Crystal & Case & Theory & Remark & Result \\
\hline
AlN (wurtzite), Sc content 25% of all cation sites, adjacent basal planes filled in turn by Sc & stress-free conditions, Al36Sc12N48 computational cell, 48 formula units reversing polarization by the lowest-barrier unconstrained path located & r²SCAN+rVV10 & - & volume per cation site (at the transition state) 23.08 Å³; c/a ratio (at the transition state) 1.644; calculated band gap (at the transition state) 3.4 eV \\
rocksalt-structured AlN with substitutional In at a cation fraction of 25% & relaxed lattice parameters and positions (zero stress), one Al36In12N48 SQS, no configurational averaging & HSE06 on r²SCAN+rVV10 geometries & the same calculation in r2SCAN+rVV10 missed its lab check & energy relative to the wurtzite phase 434.7 meV per formula unit \\
corundum (alumina) & interstitial Cu, charge +2, spin 1/2, about Ci symmetry, nucleus: Al with 6 O at 1.82 to 2.08 Å, 2.84 Å from the atom with the most spin, mean of 2 alike & PBEsol on HSE06 geometries & - & quadrupole coupling eQVzz/h of ²⁷Al -2.71 MHz; net spin on the atom (in its Voronoi cell) 0.000 electrons \\
O-deficient orthorhombic Pca2_1 ZrO2 with uncompensated vacancies on 3.12% of the O sites & (001) film, ε_biaxial = +2%, Zr32O62 per cell & GGA-PBEsol & not checked against measurements & mean static permittivity (at fixed strain) 28.7; static permittivity normal to the film (at fixed strain) 28.9; mean optical permittivity 6.11; static permittivity along the long axis a (at fixed strain) 24.8; static permittivity along b (at fixed strain) 32.3; static permittivity along the polar axis c (at fixed strain) 28.9 \\